Si(GeH3)(SiH3)2-H + HF2⁻ (aqueous Si-H cleavage, SiGe cluster model), direct mechanism with no adduct intermediate, 3 additional explicit waters, etchant concentration 1 mol/L / r2SCAN-D4/SMD//B3LYP-D4 (remark: this method missed its lab check) / Gibbs free energy of association of the separated reactants into the reactant complex at 25 °C: 31.0 kJ mol⁻¹ / free energy barrier measured from the isolated reactants at 25 °C for forming Si–F and breaking Si–H with H transfer: 85.6 kJ mol⁻¹ / free energy of the product complex with respect to the isolated reactants at 25 °C: -27.3 kJ mol⁻¹
solution-phase oxidation by HO2⁻ of the Ge–Si linkage in Ge(SiH3)(OH)2–SiH3 (a cluster mimicking SiGe, with water as solvent), stepwise oxidation mechanism, 4 additional explicit waters, etchant concentration 1 mol/L / PBE0-D3(BJ)/SMD//B3LYP-D4 (remark: this method missed its lab check) / Gibbs free energy of association of the separated reactants into the reactant complex at 25 °C: 0.0 kJ mol⁻¹ / ΔG_TS1 relative to the sum of the isolated reactants (Si–O bond making, T = 25 °C): 22.5 kJ mol⁻¹ / Gibbs free energy of the intermediate (bond intact) relative to the separated reactants at 25 °C: 10.5 kJ mol⁻¹ / Gibbs energy of the second transition state relative to the separated reactants (Ge-O forms, Ge-Si breaks, O-O breaks and H transfer, 25 °C): 16.4 kJ/mol / free energy of the product complex with respect to the isolated reactants at 25 °C: -445.2 kJ mol⁻¹
the aqueous cleavage of the Si-Si bond of SiH3-SiH3 (a cluster model of silicon) by NH2O⁻, 3 further explicit waters, etchant at 1 mol/L / PBE0-D3(BJ)/SMD//B3LYP-D4 (remark: this method missed its lab check) / Gibbs free energy of association of the separated reactants into the reactant complex at 25 °C: 23.2 kJ mol⁻¹ / free energy of the product complex with respect to the isolated reactants at 25 °C: -55.4 kJ mol⁻¹
aqueous cleavage of the Si-O bond of Si(OSiH3)2(SiH3)-OSiH3 (a cluster model of silicon's native oxide) by HF2⁻, microsolvated by 3 extra waters, 1 mol/L etchant, associative route / PBE0-D3(BJ)/SMD//B3LYP-D4 (remark: this method missed its lab check) / Gibbs free energy of association of the separated reactants into the reactant complex at 25 °C: 38.3 kJ mol⁻¹ / ΔG_TS1 relative to the sum of the isolated reactants (Si–F bond making, T = 25 °C): 54.4 kJ mol⁻¹ / ΔGIM relative to the sum of the isolated reactants (adduct intermediate, T = 25 °C): 45.0 kJ mol⁻¹ / free-energy change from the separated reactants to the second transition state (Si–O bond scission accompanied by hydrogen transfer) at 25 °C: 61.1 kJ mol⁻¹ / free energy of the product complex with respect to the isolated reactants at 25 °C: 22.2 kJ mol⁻¹
aqueous-phase silicon–carbon bond oxidation of Si(OH)3-CH3 (a model cluster for a low-dielectric-constant organosilicate) with H2SO5 as the oxidant, +3 explicit H2O, [preassociated etchant] = 1 M, stepwise oxidation / ωB97M-V/C-PCM//B3LYP-D4 (remark: this method missed its lab check) / Gibbs free energy of association of the separated reactants into the reactant complex at 25 °C: 10.3 kJ mol⁻¹ / free energy of activation from the separated reactants to the first transition state at 25 °C (Si–O bond formation with 2 hydrogen transfers): 70.3 kJ mol⁻¹ / ΔGIM relative to the sum of the isolated reactants (adduct intermediate, T = 25 °C): 61.9 kJ mol⁻¹ / free energy of the product complex with respect to the isolated reactants at 25 °C: -336.7 kJ mol⁻¹
wet-chemical oxidation of the Ge–Ge bond in the germanium model GeH2(GeH3)-GeH3 with aqueous Cl2 as the oxidant, extra explicit H2O: 3, etchant: 1 mol/L, mechanism: one-step oxidation / LC-ωPBE-D3(BJ)/SMD//B3LYP-D4 (remark: this method missed its lab check) / Gibbs free energy of association of the separated reactants into the reactant complex at 25 °C: 27.9 kJ mol⁻¹ / Gibbs energy of the transition state relative to the separated reactants (2 Ge-Cl bonds form, Ge-Ge breaks and Cl-Cl breaks, 25 °C): 120.2 kJ/mol / free energy of the product complex with respect to the isolated reactants at 25 °C: -275.2 kJ mol⁻¹
aqueous cleavage of the Si-N bond of Si(SiH3)(NH2)2-NHSiH3 (a cluster model of silicon-rich nitride) by F⁻, microsolvated by 3 extra waters, 1 mol/L etchant, associative route / ωB97M-V/C-PCM//B3LYP-D4 (remark: this method missed its lab check) / Gibbs free energy of association of the separated reactants into the reactant complex at 25 °C: 32.9 kJ mol⁻¹ / ΔG_TS1 relative to the sum of the isolated reactants (Si–F bond making, T = 25 °C): 59.4 kJ mol⁻¹ / Gibbs free energy of the first intermediate (adduct) relative to the separated reactants at 25 °C: 32.6 kJ mol⁻¹ / ΔG of the second intermediate vs. separated reactants (adduct, 25 °C): 72.0 kJ mol⁻¹ / free energy of the product complex with respect to the isolated reactants at 25 °C: 15.7 kJ mol⁻¹
the aqueous cleavage of the Si-O bond of Si(CH3)3-OSiH3 (a cluster model of a low-k organosilicate) by water (helped by ethylenediamine), 3 further explicit waters, etchant at 1 mol/L, associative path / r2SCAN-D4/SMD//B3LYP-D4 (remark: this method missed its lab check) / Gibbs free energy of association of the separated reactants into the reactant complex at 25 °C: 22.8 kJ mol⁻¹ / free energy of TS1 (Si–O formation with H transfer) relative to the isolated reactants at 25 °C: 85.0 kJ mol⁻¹ / ΔGIM relative to the sum of the isolated reactants (adduct intermediate, T = 25 °C): 81.1 kJ mol⁻¹ / ΔG‡(TS2) with respect to the separated reactants for Si–O bond scission at 25 °C: 85.3 kJ mol⁻¹ / free energy of the product complex with respect to the isolated reactants at 25 °C: 19.6 kJ mol⁻¹
aqueous oxidation of the Si-Si bond of Si(AsH2)(SiH3)(OH)-SiH3 (a cluster model of silicon with arsenic) by peracetic acid, stepwise oxidation mechanism, 3 additional explicit waters, etchant concentration 1 mol/L / ωB97M-V/C-PCM//B3LYP-D4 (remark: this method missed its lab check) / Gibbs free energy of association of the separated reactants into the reactant complex at 25 °C: 25.2 kJ mol⁻¹ / free energy of TS1 (Si–O formation with H transfer) relative to the isolated reactants at 25 °C: 79.6 kJ mol⁻¹ / ΔGIM relative to the sum of the isolated reactants (adduct intermediate, T = 25 °C): 72.9 kJ mol⁻¹ / G(TS2) − G(separated reactants) at 25 °C (TS2: Si–O formation, Si–Si and O–O cleavage): 92.5 kJ mol⁻¹ / free energy of the product complex with respect to the isolated reactants at 25 °C: -507.8 kJ mol⁻¹
hydrolysis of the Si–Si bond in the SiGe cluster model SiH2(OH)-Si(GeH3)3 in aqueous solution, direct pathway with no adduct intermediate, in pure water, 3 extra water molecules treated explicitly / LC-ωPBE-D3(BJ)/SMD//B3LYP-D4 (remark: this method missed its lab check) / Gibbs free energy of association of the separated reactants into the reactant complex at 25 °C: 16.2 kJ mol⁻¹ / Gibbs energy of the first transition state relative to the separated reactants (Si-O forms, Si-Si breaks and 2 H transfers, 25 °C): 101.6 kJ/mol / free energy at 25 °C of the bond-cleaved intermediate with a new group on the centre, relative to the isolated reactants: 81.9 kJ mol⁻¹ / free energy of the product complex with respect to the isolated reactants at 25 °C: -62.3 kJ mol⁻¹
H2PO4⁻-assisted hydrolysis of the Si–O bond in Si(OH)3-OSiH3 (SiO2 cluster model) in aqueous solution, microsolvated by 3 extra waters, 1 mol/L etchant, associative route / r2SCAN-D4/SMD//B3LYP-D4 (remark: this method missed its lab check) / Gibbs free energy of association of the separated reactants into the reactant complex at 25 °C: 3.6 kJ mol⁻¹ / ΔG_TS1 relative to the sum of the isolated reactants (Si–O bond making, T = 25 °C): 46.8 kJ mol⁻¹ / Gibbs free energy of the first intermediate (adduct) relative to the separated reactants at 25 °C: 38.2 kJ mol⁻¹ / TS2 free energy referenced to the free reactants (H-transfer step, T = 25 °C): 43.1 kJ mol⁻¹ / ΔG of the second intermediate vs. separated reactants (adduct, 25 °C): 42.5 kJ mol⁻¹ / free energy of the third transition state (Si-O bond breaking with hydrogen transfer) with respect to the isolated reactants at 25 °C: 48.7 kJ mol⁻¹
Si-Si oxidation in the SiH2(SiH3)-SiH3 silicon cluster model by Br2(aq), extra explicit H2O: 3, etchant: 1 mol/L, mechanism: one-step oxidation / r2SCAN-D4/SMD//B3LYP-D4 (remark: this method missed its lab check) / Gibbs free energy of association of the separated reactants into the reactant complex at 25 °C: 32.8 kJ mol⁻¹ / Gibbs energy of the transition state relative to the separated reactants (Si-Br forms, Si-O forms, Si-Si breaks and Br-Br breaks, 25 °C): 51.8 kJ/mol / free energy of the product complex with respect to the isolated reactants at 25 °C: -270.6 kJ mol⁻¹